DFT results

wolframite-type MgWO4 (space group #13), -0.8% biaxial strain in the (100) plane by GGA-PBEsol -> static permittivity 13; vs experiment: unstrained MgWO4 (P2/c): static permittivity = 18 (298 K, component eps11, 5-500 kHz)
ScGaN2 (space group #166), on the lattice of ScAlN2 by GGA-PBEsol -> static permittivity 36
Ge2CO2 (space group I-4m2), -3% biaxial strain in the (001) plane by PBE+D3(BJ) -> static permittivity 8
Sc2GaN3 (space group #164), -1% biaxial strain in the (0001) plane by GGA-PBEsol -> static permittivity 43
Al2PAs (space group #156), +0.75% biaxial strain in the (0001) plane by r²SCAN -> static permittivity 10
TiO2 (space group #62), +2.25% shear strain between [100] and [010] by GGA-PBEsol -> static permittivity 13; vs experiment: unstrained TiO2 (rutile, P42/mnm): static permittivity = 85 (ceramic)
tetragonal LaOF (space group P4/nmm) by GGA-PBEsol -> static permittivity 15
fergusonite YNbO4 (space group C2/c), +0.75% uniaxial strain along [001] by GGA-PBEsol -> static permittivity 21
GaAlP2 (space group #31), -1.5% biaxial strain in the (001) plane by GGA-PBEsol -> static permittivity 11
chalcopyrite CuBS2, +2.4% biaxial strain in the (001) plane, other dimensions held by GGA-PBEsol -> static permittivity 10
tetragonal HfO2 by GGA-PBEsol (remark: doubtful) -> static permittivity 61; vs experiment: HfO2 (phase not stated): static permittivity = 25 (298 K)
BaK2S2 (space group #164) by GGA-PBEsol -> static permittivity 10